First-principles data

## SrIn2P2(0001) with a Ti(0001) overlayer
r2SCAN+rVV10 results
shortest interatomic distance across the interface: 2.61 Å
interfacial dipole: 0.345 eV